Task: estimate the HSE06 ΔSCF on r²SCAN+rVV10 geometries result for a C atom (bonded to 2 H, C and Ga; one of 2 alike) of intact adsorbed GaEt3 on amorphous Al$_2$O$_3$ with a surface fluorine density of 7.2 nm⁻² (at a coverage of 0.90/nm²) (remark: not checked against measurements; one small patch, and a learned potential made the glass; the surface is metastable, as it has a lower form; a bond of the surface opens).
Answer: core-level C 1s binding-energy shift relative to C bonded to 2 H, C and Ga in gaseous GaEt3 0.41 eV

Q: What does r²SCAN on HSE06 geometries give for the Ba$_{Hf}$–V$_{O}$ pair in monoclinic HfO$_2$ (P2$_1$/c) (charge -1, spin 1/2, on the O site with 3 Hf at a mean 2.08 Å, about C1 symmetry, nucleus: Hf with 6 O at 1.99 to 2.24 Å, 3.59 Å from the atom with the most spin)?
A: The net unpaired spin inside the atomic Voronoi polyhedron is 0.212 electrons.

Q: What does rev-vdW-DF2//r²SCAN+rVV10 give for ZnEt2 adsorbed on Ge(100)-(2×1), with one SH and one H on each dimer, and every SH on the same side of the row (coverage 0.78 per nm², reacted: split into ZnC2H6S (with SH from the surface, unbound) and C2H5 (on Ge), 1 Zn-C bond opened) (remark: not checked against measurements; other products may be lower)?
A: The reactive adsorption energy E$_{ads}$ vs. gas-phase adsorbate (more negative = stronger binding) is -0.98 eV.

Task: estimate the rev-vdW-DF2 result for an ordered monolayer of the silanetriol C6H3F5O3Si (O-H* + R-Si(OH)3 → O-Si(OH)2R* + H2O, R = pentafluorophenyl) on β-Si3N4(0001) with 6.0 OH and 6.0 NH per nm² (2 molecules per nm², 1 per cell) (remark: the silanes aren't cross-linked).
Answer: average number of bonds to the surface 1 per molecule and Si–O adsorption bond length (Si of the molecule, O of the surface) 1.63 Å

Q: What does r2SCAN give for Mo-site Na in amorphous MoN (arithmetic mean over sites) (remark: a learned potential made the glass)?
A: The Bader charge of Na is 0.81 e, the volume enclosed by the zero-flux surfaces around Na is 6.5 Å^3, the magnetic moment on Na is 0 μ_B and the NN distance around Na is 2.17 Å.

Q: What does DD-PBE0 on HSE06 geometries give for the O$_{P}$–O$_{P}$ pair in InP (charge +1, spin 1/2, about Cs symmetry, nucleus: P with 4 In at 2.56 Å, 6.53 Å from the atom with the most spin, mean of 2 alike) (remark: this charge is never the stable one; the isotropic part lacks core polarization)?
A: The isotropic ³¹P hyperfine coupling constant is 18.0 MHz and the b(³¹P) (A∥ = a + 2b) is 4.13 MHz.

Task: estimate the optB88-vdW on rev-vdW-DF2 geometries result for an ordered monolayer of the amine C6H7N (R-NH2 → RNH2*, R = phenyl) on clean (001) surface of monoclinic ZrO$_2$ (packing density 2.48 molecules/nm², 2 per supercell) (remark: not checked against measurements; the surface may rebuild to a lower form; includes a rearrangement of the surface).
Answer: reaction energy per molecule relative to the uncoated surface and gas-phase molecules (negative = favorable) -1.79 eV

Task: estimate the r²SCAN on HSE06 geometries result for Be on Al's site next to Ti on Al's site in wurtzite AlN (P63mc) (charge -1, spin 1/2, about Cs symmetry, nucleus: N with 1 Be at 1.83 Å, 2 Al at 1.85 Å and 1 Ti at 1.91 Å, 1.91 Å from the atom with the most spin).
Answer: ¹⁴N nuclear quadrupole coupling constant -1.04 MHz and net unpaired spin inside the atomic Voronoi polyhedron -0.015 electrons

Q: What does HISS give for an In vacancy near the interface of In$_{0.5}$Ga$_{0.5}$As strained in-plane to the InP(001) lattice (depth 8.1 Å in In$_{0.5}$Ga$_{0.5}$As from interface 1, 4 As nearest neighbours) (remark: one site in one model; the same calculation in HSE06 missed its lab check)?
A: The effective correlation energy U (negative for negative-U behavior), charge state -2 is 0.27 eV.

Task: estimate the r²SCAN with HSE06 band edges result for the point defect Cd$_{Ti}$ in tetragonal PbTiO$_3$ (atoms exchanged with reservoirs of the pure elements) (remark: not checked against measurements).
Answer: defect formation energy with E$_F$ halfway between the VBM and CBM 6.51 eV and stable charge state q at midgap E$_F$ -2 e

Q: What does RPBE//rev-vdW-DF2 give for Ir(MeCp)(chd) adsorbed on Ir(211) precovered with 7.7 NH per nm² (1.82 nm² cell, chd: 1,3-cyclohexadiene) (remark: the same calculation in rev-vdW-DF2 missed its lab check on clean surfaces; an adsorbate's ring lies on the surface, and has nearly left its metal; an adsorbed state may be short-lived; it binds differently on the clean surface)?
A: The adsorption energy relative to that on the clean surface (positive = destabilized) is 3.27 eV.

Task: estimate the transition-state theory on rev-vdW-DF2//r²SCAN+rVV10 result for the reaction OH* + EtSH → SEt* + H2O (surface group's replacement) on InGaZnO$_4$ (amorphous, OH coverage 6.9 nm⁻²) (1.16 nm² supercell) (remark: not checked against measurements; one patch of a glass that a learned potential made).
Answer: base-10 logarithm of the forward reaction rate (s⁻¹ per vacant site) for the gaseous reactant at 1 Torr and 200 °C 4.5, base-10 logarithm of the forward reaction rate (s⁻¹ per vacant site) for the gaseous reactant at 1 Torr and 300 °C 3.8, base-10 logarithm of the forward reaction rate (s⁻¹ per vacant site) for the gaseous reactant at 1 Torr and 400 °C 3.3, base-10 logarithm of the forward reaction rate constant (s⁻¹) from the adsorbed complex at 100 °C 9.7, base-10 logarithm of the forward reaction rate constant (s⁻¹) from the adsorbed complex at 200 °C 10.2 and base-10 logarithm of the forward reaction rate constant (s⁻¹) from the adsorbed complex at 300 °C 10.6